Formula; Symmetry; Case; Method; Remark; Result
gas-phase dissociation Sn(NMe2)2 → Sn(NMe2) + NMe2; -; -; ωB97M-V//ωB97X-D3(BJ); not checked against measurements; bond dissociation energy D_0 2.52 eV
Hf-for-Zr substitution at the (100)-plane 180° ferroelectric domain wall in o-phase (Pca2_1) Hf0.5Zr0.5O2; -; with the tetragonal pattern kept and the polar layers in register, cations ordered in planes that alternate along c, charge 0, defect at (0.5, 0, 0.5) of the non-polar parent's cell, one defect per 51 Å² of wall, wall moving with oxygen staying in its cation tetrahedron; r²SCAN on r²SCAN+rVV10 geometries; "not checked against measurements; depends on the cell's width"; barrier to domain-wall motion in the defect-free reference, same wall area 0.292 eV
NaCl-type MgO–CaO superlattice with (001) orientation; -; 1 and 1 cation planes in turn, stress-free, space group P4/mmm, pseudocubic axes a ≤ b; GGA-PBEsol; the same calculation in r2SCAN+rVV10 missed its lab check; "soft-mode frequency along the a axis 138 1/cm; soft-mode frequency along the b axis 138 1/cm; soft phonon frequency for polarization along c 123 1/cm; relative contribution of the soft mode to the lattice dielectric constant along a 0.92; ratio of the soft-mode dielectric strength to the ionic permittivity along b 0.92; ratio of the soft-mode dielectric strength to the ionic permittivity along c 0.95"
Ag3 cluster on freestanding monolayer MoS2 with one in 16 top S atoms missing; -; unreacted with the surface; rev-vdW-DF2; "the same calculation in r2SCAN+rVV10 missed its lab check; the flat form isn't level"; energy of the heaped or upright form less the flat-lying form -0.10 eV
gaseous GeMe(OMe)3; -; -; PBE0-D3(BJ); -; "permanent dipole moment 1.02 D; HOMO energy, E_HOMO -7.74 eV; theoretical ε_LUMO − ε_HOMO 7.49 eV; zero-point vibrational correction 428.3 kJ/mol; S° at T = 298 K 479 J/(mol K); ω of the strongest IR band (harmonic) 1113 1/cm"
dissociation of adsorbed CH2CNHCH2 into adsorbed CH2CNHCH and H on Co(0001); -; -; r²SCAN+rVV10//rev-vdW-DF2; not checked against measurements; Δ_rE for separately adsorbed species -0.13 eV
one Na atom on a free-standing 1H-MoSe2 sheet with an isolated Mo vacancy; -; where it lands, in a periodic sheet of 80 atoms; HSE06+rVV10 on r²SCAN+rVV10 geometries; -; "energy of the highest occupied state referenced to the atom-side vacuum level -4.94 eV; lowest unoccupied level relative to vacuum on the atom side -4.20 eV"
wurtzite AlN with Lu on 33.3% of the cation sites; -; (0001) film at +2% biaxial strain, one quasi-random Al32Lu16N48 cell, lowest unconstrained path found for polarization reversal in 48 formula units; HSE06 on r²SCAN+rVV10 geometries; not checked against measurements; polarization switching barrier 41.4 meV per formula unit
the gas-phase dissociative electron attachment e⁻ + InMe2(NMe2) → InMe(NMe2) + CH3⁻; -; -; r²SCAN-D4//ωB97X-D3(BJ); not checked against measurements; thermochemical onset at 0 K 2.57 eV
diamond cubic silicon; Fd-3m, No. 227; In–O defect pair (In_Si–O_i), charge 0, spin 1/2, about Cs symmetry, nucleus: Si with 1 O at 1.62 Å, 2 Si at 2.30 Å and 1 In at 2.65 Å, with the most spin; DD-PBE0 on HSE06 geometries; -; site spin magnetisation (Voronoi-cell integration) 0.251 electrons
Hf0.5Zr0.5O2 (Pca2₁) doped with Si at 6.25% of the cation sublattice; -; stress-free, one quasi-random Hf15Zr15Si2O64 cell, uniform polarization reversal through the tetragonal structure; r²SCAN+rVV10; the tetragonal structure is distorted; "mean anion travel with respect to the cation sublattice 0.449 angstrom; path-averaged Z* per anion -1.95 e"
bare (0001)-oriented β-Si3N4 surface; -; "surface N atom (bonded to 2 Si, and to C of the adsorbate; 0.4 Å below the adsorbate-free surface's top heavy atom) beside intact adsorbed CO, coverage 0.67 per nm²"; r²SCAN on r²SCAN+rVV10 geometries; "the surface is metastable, as it has a lower form; less sure, as electrons probably drifted into a level that the hole pulls down"; Bader charge of N with the core hole (hole charge included) -1.53 e
amorphous InGaZnO4 with 6.9 OH per nm²; -; "C atom (in C6H18N3Si; bonded to 3 H and N; one of 6 alike) of reacted SiH(NMe2)3 (split into C6H18N3Si (on O) and H (on Ga)), coverage 0.86 per nm²"; HSE06 ΔSCF on r²SCAN+rVV10 geometries; "its lab check passed, but had no case like this; one small patch, and a learned potential made the glass; the surface is metastable, as it has a lower form; other products may be lower"; C 1s XPS peak position on a binding-energy scale zeroed at the adsorbate-free surface's vacuum level and calibrated with one measured line 290.78 eV
gas-phase reaction WCl5(PMe3) → WCl5 + PMe3; -; -; a collision-limit estimate on CCSD(T)//PBE0-D3(BJ); "not checked against measurements; spin-orbit coupling is treated only roughly"; "upper bound on log10(k∞/s⁻¹) at 200 °C 2.3; upper bound on log10(k∞/s⁻¹) at 300 °C 5.1; upper bound on log10(k∞/s⁻¹) at 400 °C 7.0"
gaseous AlCl2(NMe2); -; name: dichloro(dimethylamido)aluminium; binary-encounter-Bethe (BEB) theory on Hartree-Fock orbitals with an ωB97M-V threshold; not checked against measurements; "maximum of the total ionization cross section σ_ion(E) for electron collisions 16.1 Å²; electron energy at which the ionization cross section peaks 72 eV"
amorphous In-Ga-Zn oxide (In:Ga:Zn = 1:3:2); -; "Ga atom (bonded to 4 O; 3.32 Å from the defect) at interstitial H (charge -1; as a hydroxyl; nearest metals Ga at 2.3 Å, Zn at 2.6 Å, Ga at 2.7 Å, Zn at 2.9 Å and Zn at 3.3 Å)"; LAK on r²SCAN geometries; "such values missed their lab check; a learned potential made the glass; metals trap two of the electrons, and in HSE06 such forms are almost never as stable as charge +1"; ⁷¹Ga QCC (C_Q) 11.9 MHz